Simulation summary

| compound | symmetry | system | theory | remark | result |
|---|---|---|---|---|---|
| quadruple perovskite YMn3Al4O12 | - | - | r2SCAN+U | - | phonon cut-off frequency ν_max 758 cm⁻¹; highest LO phonon frequency at Γ 755 cm⁻¹; phonon band centre 431 cm⁻¹; θ_D (from mean phonon frequency) 828 K; largest phonon DOS gap 0 cm⁻¹; energy of zero-point lattice vibrations 80.2 meV per atom |
| rhombohedral Sc2Se3 (scandium selenide) | R-3 | T = 300 K | DFT-r2SCAN | - | lattice thermal conductivity 4.3 W/mK; lattice thermal conductivity without isotope scattering 4.4 W/mK; lattice thermal conductivity at a crystallite size of 100 nm 2.8 W/mK; phonon thermal diffusivity D_ph 2.7 mm²/s; isochoric heat capacity per unit volume 1.59 MJ/(m³ K); heat-capacity-weighted phonon–phonon linewidth in per cent of frequency 1.5 |
| monoclinic Ag2MgP2S6 | C2/c | electrons | HSE06 + SOC | - | max. power factor/τ (T = 300 K) 6.7 ×10¹⁰ W/(m K² s); max. power factor/τ (T = 600 K) 16 ×10¹⁰ W/(m K² s); max. power factor/τ (T = 900 K) 26 ×10¹⁰ W/(m K² s) |
| L21 Co2VGa | - | - | DFT-r2SCAN | - | rms vibrational amplitude of cobalt along a single axis at T = 298 K 0.065 Å; rms vibrational amplitude of vanadium along a single axis at T = 298 K 0.059 Å; rms vibrational amplitude of gallium along a single axis at T = 298 K 0.064 Å |
| YWN3 | Pm | at 300 K | DFT-r2SCAN | - | frequency at 50% cumulative lattice thermal conductivity for 100 nm grains 97 cm⁻¹; frequency at 90% cumulative lattice thermal conductivity for 100 nm grains 251 cm⁻¹ |
| C4H7N8NaO3 | P-1 | electrons | r2SCAN + SOC | - | thermopower at 300 K for a doping level of 1e+18 cm⁻³ -677 uV/K; thermopower at 300 K for a doping level of 1e+19 cm⁻³ -478 uV/K; thermopower at 300 K for a doping level of 1e+20 cm⁻³ -281 uV/K; thermopower at 300 K for a doping level of 1e+21 cm⁻³ -91 uV/K |
| tetragonal AgBi2CuO2Se2 | P-4m2 | electrons | HSE06 + SOC | - | thermopower at 900 K for a doping level of 1e+18 cm⁻³ -412 uV/K; thermopower at 900 K for a doping level of 1e+19 cm⁻³ -320 uV/K; thermopower at 900 K for a doping level of 1e+20 cm⁻³ -161 uV/K |
| orthorhombic ZrGe2 (zirconium germanide) | Cmcm | - | DFT-r2SCAN | - | Drude plasma energy 3.6 eV; root-mean-square Fermi velocity 0.59 ×10⁶ m/s; logarithmic average phonon frequency ω_log 20 meV; λ-weighted rms phonon frequency √⟨ω²⟩ 22 meV; λ⟨(ħω)²⟩ 140 meV²; phonon energy at which the cumulative electron-phonon coupling λ(ω) reaches half its total 22 meV |
| ZrAsO4 | Cm | at 300 K | DFT-r2SCAN | - | median group velocity v_g of the heat carriers in the direction of maximum thermal conductivity 2.3 km/s; median relaxation time τ of the heat carriers in the direction of maximum thermal conductivity 6.6 ps |
| rhombohedral Ba3TeO6 | R-3 | - | DFT-r2SCAN | without LO-TO splitting | ω_max(Γ) 698 cm⁻¹ |
| monoclinic Pb2CrF7 (lead chromium fluoride) | P21/c | - | r2SCAN+U | - | specific heat at constant volume at 298 K 0.364 J g⁻¹ K⁻¹ |
| Ag3MoO3F3 | R3 | - | DFT-r2SCAN | - | elastic constant C15 -4.0 GPa |
| orthorhombic MgAlCrS4 (magnesium aluminum chromium sulfide) | Imma | - | r2SCAN and PBEsol+U | - | ε_s 10.8 |
| rhombohedral Ba3W2O9 (barium tungsten oxide) | R-3m | electrons | HSE06 + SOC | - | max. power factor/τ (T = 300 K) 4.6 ×10¹⁰ W/(m K² s); max. power factor/τ (T = 600 K) 12 ×10¹⁰ W/(m K² s); max. power factor/τ (T = 900 K) 22 ×10¹⁰ W/(m K² s) |
| monoclinic PaCl5 (protactinium chloride) | C2/c | - | r2SCAN and r2SCAN+rVV10 | - | high-frequency dielectric constant ε_∞ 3.41; ε_ion 3.51; real part of the refractive index 1.85; Δn 0.168; R (below E_g) 0.089; α_el 19.1 Å³ per formula unit |
| triclinic BaZnSn2F8 (barium zinc tin fluoride) | P-1 | holes | r2SCAN + SOC | - | max. power factor/τ (T = 300 K) 12 ×10¹⁰ W/(m K² s); max. power factor/τ (T = 600 K) 22 ×10¹⁰ W/(m K² s); max. power factor/τ (T = 900 K) 27 ×10¹⁰ W/(m K² s) |